DFT-r2SCAN run on amorphous In-Ga-Zn oxide (In:Ga:Zn = 1:3:6), Zn atom (neighbours O at 1.84, 1.90 and 1.98 Å; nearest metal Ga at 2.68 Å; 2.21 Å from the defect) at an O vacancy (charge +1; the missing O was bonded to 2 Ga and 2 Zn; nearest metals Ga at 1.8 Å, Zn at 2.2 Å, Zn at 2.4 Å, Ga at 3.0 Å and Zn at 3.1 Å) (remark: not checked against measurements; a learned potential made the glass; it may ionize in a larger cell; the isotropic part lacks core polarization; this form is never the stable one in HSE06) finished: ⁶⁷Zn isotropic hyperfine parameter A_iso = 18.8 MHz, smallest-magnitude principal value of the ⁶⁷Zn hyperfine tensor = 13.0 MHz, intermediate-magnitude principal component of the zinc-67 hyperfine interaction = 15.0 MHz, zinc-67 principal hyperfine parameter A of largest magnitude = 28.2 MHz
HSE06 (relaxed in HSE06) run on hydrogen interstitial (H_i) in a-In-Ga-Zn-O with In:Ga:Zn = 1:3:2, 168-atom sample no. 1, Fermi level at the conduction band minimum, against ½H2 (remark: a learned potential made the glass; not checked against measurements) finished: defect formation energy at the lowest-energy site, q = +1 = -0.73 eV, E_form at the most stable site (q = -1, hydride only for q = -1) = 0.36 eV
DFT (LDA) run on wurtzite AlN with Ca on 16.7% of the cation sites and Ta on 8.33% of the cation sites, stress-free, one quasi-random Al36Ca8Ta4N48 cell finished: clamped static relative permittivity perpendicular to the c axis = 9.85, c-axis static dielectric constant, strain-clamped = 11.71
CCSD(T)//ωB97X-D3(BJ) run on dissociative electron capture by gaseous AlBr3(CO) to give AlBr2(CO) + Br⁻ (remark: not checked against measurements) finished: 0 K thermochemical limit for the reaction = 1.12 eV
a mean-field microkinetic model on RPBE//rev-vdW-DF2 (worse than guessing on published processes) run on thermal ALD of RuAl on Al-terminated RuAl(100) using Ru(acac)3 followed by Al(CH3)3, doses: 10 Pa for 2 s then 100 Pa for 10 s, with 5 s purges, acac: acetylacetonate (remark: this model missed its lab check; the model has no sink for the precursor's carbon, so any that stays limits growth; saturation is unsure, as dense layers rebuild the surface; no growth of RuAl, with solid C favoured; that may be false, as this functional puts deposition too far uphill) finished: net Al gain per ALD cycle at a substrate temperature of 100 °C = 0.00 atoms/nm², net Ru gain per ALD cycle at a substrate temperature of 100 °C = 0.00 atoms/nm²
detailed balance with unit sticking on rev-vdW-DF2 run on Al(acac)(CH3)2 adsorbed on Rh(211), acac: acetylacetonate (remark: this method missed its lab check on binding energies; some starts fell apart, so it may be short-lived) finished: desorption rate constant at 200 °C, log10(k/s⁻¹) = -4.6, desorption rate constant at 300 °C, log10(k/s⁻¹) = -0.5, desorption rate constant at 400 °C, log10(k/s⁻¹) = 2.4
ωB97M-V//ωB97X-D3(BJ) run on gaseous Mo(NtBu)⁺, cation of: (tert-butylimido)molybdenum finished: ground state multiplicity M = 4
PBEsol on HSE06 geometries run on beta-silicon nitride [P63/m], hydrogen in an interstitial position next to substitutional titanium on the silicon site (H_i–Ti_Si), charge 0, spin 1/2, about Cs symmetry, nucleus: Ti with 5 N at 1.91 to 2.54 Å and 1 H at 2.32 Å, part of the defect and with the most spin (remark: transition-metal guests' couplings missed their lab check; much of the isotropic part may be the PAW potential's error; the orbital term is left out, and may be large) finished: A_iso(⁴⁷Ti) = 29.2 MHz
r2SCAN + transition-state theory with a kT/h prefactor run on near-interface Si dangling bond (back bonds: 2 Si, 1 O) in HfO2 on Si(001), 0.4 Å into the Si from interface 1, the upper (001) face of Si against HfO2, total charge 0, reaction: Si• + H2O → Si-OH + H (remark: one path at one site in one model; the released atom ends up bonded, not free; not checked against measurements) finished: log10 of the zero-point-energy-corrected forward reaction frequency in Hz (s⁻¹) at 125 °C = -2.1, log10 of the zero-point-energy-corrected forward reaction frequency in Hz (s⁻¹) at 400 °C = 4.2, log10 of the reverse-reaction rate per second with zero-point vibrational energy correction, 125 °C = -7.4, log10 of the reverse-reaction rate per second with zero-point vibrational energy correction, 400 °C = 1.1
rev-vdW-DF2 run on conversion of adsorbed CH3C(O)CC(CH)O and adsorbed oxygen into adsorbed CH2C(O)CC(CH)O and adsorbed OH on Ir(211) (remark: this method missed its lab check) finished: ETS − EIS, with the reactants adsorbed separately as the initial state = 1.26 eV
r2SCAN+rVV10 + transition-state theory with a kT/h prefactor run on Si dangling bond with three O back bonds near the interface of SiO2 on 4H-SiC{0001} polar faces, 4.6 Å into the amorphous SiO2 from interface 1, the Si face, (0001), of 4H-SiC against SiO2, total charge 0, reaction: Si-Cl + H2O → Si-OH + HCl (remark: one path at one site in one model; an end point may not be fully relaxed; a higher saddle may be missing; not checked against measurements) finished: log10 of the zero-point-energy-corrected forward reaction frequency in Hz (s⁻¹) at 125 °C = -3.9, log10 of the zero-point-energy-corrected forward reaction frequency in Hz (s⁻¹) at 400 °C = 3.2
harmonic transition-state theory on optB88-vdW//rev-vdW-DF2 run on C2H6(ads) → C2H5(ads) + H(ads) on the Pt(111) surface (remark: the same calculation in rev-vdW-DF2 missed its lab check on barriers) finished: log10 of the forward rate coefficient in s⁻¹ at 200 °C = 5.3, log10 of the forward rate coefficient in s⁻¹ at 300 °C = 6.4, log10 of the forward rate coefficient in s⁻¹ at 400 °C = 7.2, log10 of the reverse reaction rate per site in s⁻¹ at unit coverages and 300 °C = 6.0, log10 of the reactive sticking coefficient at 300 °C = -4.7
HSE06 (partly with r2SCAN force constants) + T-matrix and Boltzmann transport run on α-alumina [R-3c], substitutional arsenic on the oxygen site (AsO), charge +5, As relaxed off the site, like an interstitial beside a vacancy, no free-carrier scattering, averaged over directions (remark: the same calculation in r2SCAN missed its lab check on dopants that give free carriers; the defect's scattering is probably a little low; rough, as an atom is too loosely held to be harmonic) finished: threshold defect concentration (10% decrease in lattice thermal conductivity κ_lat, 300 K) = 8e+18 cm^-3, threshold defect concentration (50% decrease in lattice thermal conductivity κ_lat, 300 K) = 1.1e+20 cm^-3
DFT-PBEsol run on TiO2:Al,Ta (rutile, 2 Al_Ti + 2 Ta_Ti in 8 f.u.), lowest arrangement found, stress-free, space group Imma, the ideal rutile cell's axes a ≤ b, single domain at 0 K and fixed strain (remark: the same calculation in r2SCAN+rVV10 missed its lab check; undoped rutile TiO2 comes out much too soft) finished: differential permittivity along c averaged over fields from −1 to +1 MV/cm = 110, ΔPc at 1 MV/cm = 9.64 μC cm⁻², energy storage density at 1 MV/cm along c = 4.63 J/cm³
B3LYP-D4/C-PCM run on third transition state in the aqueous cleavage of the Si-N bond of Si(NHSiH3)2F-NHSiH3 (a cluster model of silicon nitride) by HF with acetic acid, 3 further explicit waters, etchant at 1 mol/L, its parts already together, associative path; at this point: Si-N breaks finished: Si(central)–N(leaving) bond length = 3.326 Å, imaginary-mode frequency νi (magnitude) = 39 1/cm
PBEsol at r2SCAN's lattice run on wurtzite zinc oxide, substitutional silicon on the zinc site (SiZn), charge +2, C3v symmetry finished: interatomic distance d_Si–O from the defect Si, averaged over 4 adjacent O atoms = 1.675 Å
B2GP-PLYP-D3(BJ)//ωB97X-D3(BJ) run on gas-phase dissociative electron attachment e⁻ + BH2(NMe2) → BH(NMe2) + H⁻ (remark: not checked against measurements) finished: 0 K thermochemical limit for the reaction = 3.95 eV
DFT-HSE06 run on near-interface Si dangling bond (back bonds: 2 Si, 1 O) in SiO2 on Si(001), 1.2 Å into the Si from interface 1, total charge +1, reaction: Si-H → H in one of that atom's back bonds (remark: one path at one site in one model; this method missed its lab check) finished: energy of the transition state relative to the neutral passivated site alone and a hole at the valence edge of Si = 1.99 eV, energy of the final state relative to the neutral passivated site alone and a hole at the valence edge of Si = 1.93 eV
r2SCAN+rVV10 run on amorphous HfO2 with 6.7 OH per 100 Å² of surface, tetrakis(tert-butoxo)hafnium adsorbed on a full inhibitor layer of butanethiol (bound by BuSH + OH* → C4H9S* + H2O; 3.3 per nm²), less one molecule per cell,, 1.19 nm² cell (remark: not checked against measurements; crowded by its periodic images; one patch of a glass that a learned potential made) finished: molecular ΔE_ads (negative for binding) = -1.02 eV
unimolecular rate theory on CCSD(T)//PBE0-D3(BJ) run on gaseous Pt(CH3)2(cod), 10 Pa in 100 Pa of N2, cod: 1,5-cyclooctadiene (remark: the same calculation in ωB97M-V missed its lab check on main-group rates; faster routes may be missing) finished: upper-limit log10 k_tot (k_tot in s⁻¹), single-step unimolecular dissociation, all channels, 100 °C = -12.2, upper-limit log10 k_tot (k_tot in s⁻¹), single-step unimolecular dissociation, all channels, 200 °C = -5.4, upper-limit log10 k_tot (k_tot in s⁻¹), single-step unimolecular dissociation, all channels, 300 °C = -0.9, upper-limit log10 k_tot (k_tot in s⁻¹), single-step unimolecular dissociation, all channels, 400 °C = 2.2, temperature at which the upper bound on the total single-step unimolecular decomposition rate constant reaches 0.01 s⁻¹ = 270 °C
r2SCAN+rVV10 run on SiO2 (amorphous, surface OH: 4.1 nm⁻²), band of the O-H stretch of OH bonded to Si (2 modes per cell) at the reacting site before the step O-H* + SiMe2(NMe2)2 → O-SiMe(NMe2)2* + CH4, 1.5 nm² cell (remark: one small patch, and a learned potential made the glass) finished: average length of the stretching bonds = 0.959 Å, bond-parallel Cartesian force constant k∥ between the two bonded atoms = 50.8 eV/Å²
transition-state theory on rev-vdW-DF2//r2SCAN+rVV10 run on pristine W(110), reaction AlCl3 → AlCl2* + Cl*, 1.13 nm² cell, gas at 10 Pa (remark: this method missed its lab check on sticking probabilities; an upper limit; no saddle was found) finished: log10 of the reaction probability per impingement at T = 250 °C = 0.0
r2SCAN-D4//ωB97X-D3(BJ) run on gaseous WOCl4(NCMe), name: (acetonitrile)tetrachlorooxotungsten (remark: not checked against measurements) finished: VIE = 9.74 eV, ionization energy (adiabatic) = 9.36 eV, electron affinity at the fixed neutral geometry = 2.49 eV, adiabatic EA (anion relaxes to weakly associated fragments) = 3.12 eV, vertical electron detachment energy of the weakly bound anionic fragment complex = 3.94 eV
harmonic transition-state theory on r2SCAN+rVV10//rev-vdW-DF2 run on the reaction AlClF* → AlCl* + F* on Al/Rh-terminated RhAl(110) (remark: the same calculation in rev-vdW-DF2 missed its lab check on barriers) finished: log10 of the forward rate coefficient in s⁻¹ at 200 °C = 2.9, log10 of the forward rate coefficient in s⁻¹ at 300 °C = 4.7, log10 of the forward rate coefficient in s⁻¹ at 400 °C = 5.9, log10 of the reverse reaction rate per site in s⁻¹ at unit coverages and 300 °C = 9.8
PBEsol ΔSCF on r2SCAN+rVV10 geometries run on bare (111) surface of cubic bixbyite Y2O3, O atom (in C2H3O2; bonded to C, and to Y of the surface) of reacted acetic acid (split into C2H3O2 (on Y) and H (on O)), coverage 0.52 per nm² (remark: not checked against measurements; other products may be lower) finished: O 1s binding energy shift relative to O bonded to C in gas-phase AcOH = -1.38 eV
ωB97M-V/SMD//B3LYP-D4 run on the aqueous cleavage of the Si-O bond of Si(OH)2-O in the ring Si(OH)2O(SiH2O)2 (a cluster model of strained SiO2) by water, 3 further explicit waters, in pure water, associative path (remark: this method missed its lab check; in ωB97M-V/SMD it lies below a neighboring minimum, so is no barrier from that side) finished: free energy of the second transition state (2 hydrogen transfers) with respect to the isolated reactants at 25 °C = 79.2 kJ/mol, Gibbs free energy of TS3 (Si-O bond cleavage and H transfer) relative to the separated reactants at 25 °C = 80.1 kJ/mol
DFT-r2SCAN run on amorphous oxide of In and Ga in the atomic ratio 3:1, O atom (bonded to 2 In and 1 Ga; 3.16 Å from the defect) at an O vacancy (charge 0; the missing O was bonded to 4 In; nearest metals In at 1.8 Å, In at 2.2 Å, In at 2.3 Å, In at 2.4 Å and Ga at 3.6 Å) (remark: such values missed their lab check; a learned potential made the glass) finished: ¹⁷O quadrupolar coupling constant C_Q = 5.53 MHz, electric-field-gradient (EFG) asymmetry η = 0.66
r2SCAN+rVV10//rev-vdW-DF2 run on PdAl (201) surface [P213], outer planes as cut: Pd/Pd/Pd/Pd at depths of 0.0/0.2/0.6/0.8 Å (remark: not checked against measurements) finished: γ_surf (at mid-range chemical potentials) = 2.35 J/m2
PBE0-D3(BJ)//ωB97X-D3(BJ) run on gas-phase reaction e + SiH2ClBr → SiHClBr + H⁺ + 2e (remark: not checked against measurements) finished: 0 K thermochemical limit for the reaction = 17.27 eV
DFT-HSE06 run on hydrogen interstitial (H_i) in a-In-Ga-Zn-O with In:Ga:Zn = 3:1:1, mean over sites (remark: a learned potential made the glass; not checked against measurements) finished: lowest single-hop oxygen-to-oxygen proton migration barrier, charge +1 = 0.62 eV
ωB97M-V/SMD//B3LYP-D4 run on the aqueous oxidation of the Si-Ge bond of SiH-Ge at a corner of a ten-atom cage cut from silicon and capped with H, as on a (111) face, with Si elsewhere (a cluster model of SiGe) by H2O2, 3 further explicit waters, etchant at 1 mol/L, multistep oxidation (remark: this method missed its lab check; ωB97M-V's barriers for Ge and SiGe are far above those from measured etch rates) finished: largest free energy barrier at 25 °C measured from the reactants or any preceding minimum = 139.4 kJ/mol, log10 of the pseudo-first-order Eyring rate constant per bond in s⁻¹ at 25 °C and 1 mol/L etchant = -11.6, decimal logarithm of the second-order Eyring rate coefficient per bond in dm³ mol⁻¹ s⁻¹ at 25 °C and infinite dilution = -11.6
r2SCAN + spin-orbit coupling + Boltzmann transport with a constant mean free path run on LaPdSn [P-62m], r2SCAN structure (remark: the same calculation in r2SCAN missed its lab check; so anisotropic that a polycrystal's value can lie far from the mean) finished: apparent carrier conc. n_Hall at 295 K (from magnitude of avg. RH) = 0.591 ×10²² cm⁻³, Hall mobility per nm of mean free path at 295 K = 2.31 cm²/(V s)